{"formula": "a-WO3", "case": "reaction W-O + H2 → W-H + H-O of one molecule with one W-O bond, at one 1.69 Å bond picked as typical, with the attacked W bonded to 5 O, and the leaving O to 1 W, in the product", "xc": "r2SCAN+rVV10", "remark": "a learned potential made the glass; its cells are open ones, with large voids; reducing the cations instead may be far more favourable; the attacked bond doesn't fully break", "Bader charge of the attacked W [e]": 2.88, "Bader charge of the leaving O [e]": -1.09, "Bader charge of the molecule's attacking H [e]": -0.31, "Bader charge of the transferred H [e]": 0.68}